First-principles data

PtRhSe2 (R3m) | rev-vdW-DF2 | density 9.62 g/cm³ | energy above competing phases 153 meV/atom | states at Fermi level 0.63 per eV per atom
Sr6Sn2NF (Fm-3m) | r²SCAN+rVV10 | bulk modulus 43 GPa
Rb2Se2O7 (C2/c), (110) surface | r²SCAN | surface energy 0.2 J/m2
NiPtCr2O6 (R3) | r²SCAN+U | shear modulus 103 GPa | Young's modulus 269 GPa
BaCu2O4 (C2/m), temperature: 300 | Boltzmann equation in r²SCAN+U | mean lattice thermal conductivity at 300 K by the Boltzmann equation in r2SCAN+U 9.63 W/(m K) | lattice thermal conductivity in r2SCAN+U at 300 K in the worst direction 2.05 W/(m K) | ratio of the lattice thermal conductivity in r2SCAN+U at 300 K in the best direction to that in the worst 11.6 | mean width of the phonons, as a share of their frequency, in r2SCAN+U at 300 K 2.1 % | share of the lattice thermal conductivity that is tunnelling between modes at 300 K by the Boltzmann equation in r2SCAN+U 4.83 %
TiVB2 (Amm2) | PBEsol | phonon-limited resistivity at 300 K along the best direction 7.36 μΩ cm | ratio of the highest to the lowest resistivity by direction 2.72 | phonon-limited resistivity at 77 K by Ziman's formula 0.47 μΩ cm | rise of the phonon-limited resistivity with temperature at 300 K 0.497 % per K | Drude lifetime of the electrons at 300 K 19.6 fs | plasma energy in PBEsol 4.45 eV
Ti10Ge5Si (I422) | r²SCAN | density 5.75 g/cm³ | energy above competing phases 20 meV/atom | cohesive energy 5.17 eV/atom | states at Fermi level 0.57 per eV per atom
K3BaNb4O12 (Im-3m) | r²SCAN | volume 13 Å³/atom
PbBi4Ta2O11Te (Pmc2_1), (100) facet | r²SCAN | surface energy 0.4 J/m2
Rb2Ni2(SO4)3 (P2_13) | r²SCAN+U | formation energy -1.8 eV/atom
nickel monosilicide (Pmmn) | r²SCAN | magnetic moment 0.0 μB/atom
KCaVO4 (P2_1/c), temperature: 300 | r²SCAN | lattice thermal conductivity along c at 300 K by the Boltzmann equation in r2SCAN 0.84 W/(m K)
MgCoAl4 (Pmma), spin-orbit: if heavy | r²SCAN | resistivity at 300 K of a square wire 8 nm wide in r2SCAN, with any correction for spin-orbit coupling 20.1 μΩ cm
Ba2PbTiO6 (Fm-3m) | HSE06 | theoretical least direct gap 3.00 eV
β1-Cu3Al (Fm-3m), (331) surface | r²SCAN | work function 4.6 eV
AgNi4F12 (Pnnn) | r²SCAN | shear modulus 42 GPa | Young's modulus 106 GPa